Computed values

Within PBEsol ΔSCF on r2SCAN+rVV10 geometries, an F atom (bonded to Hf of the surface) of reacted HF (split into F (on Hf) and H (on O)) on bare amorphous HfO2 (coverage 0.84 per nm²) (remark: its lab check passed, but had no case like this; one small patch, and a learned potential made the glass; other products may be lower) is found to have a core-level F 1s binding energy (from the vacuum level of the adsorbate-free surface, calibrated to one measured line) of 689.67 eV.
An F atom (in F4S; bonded to S, and to La of the surface; F-S 1.85 Å, F-surface La 2.73 Å) of reacted SF6 (split into F4S (on La) and 2 × F (on La)) on pristine hexagonal La2O3(0001) (coverage 0.83 per nm²) was studied in PBEsol ΔSCF on r2SCAN+rVV10 geometries (remark: its lab check passed, but had no case like this; other products may be lower; a little less sure, as it converged slowly), where its core-level F 1s binding energy (from the vacuum level of the adsorbate-free surface, calibrated to one measured line) equals 689.76 eV.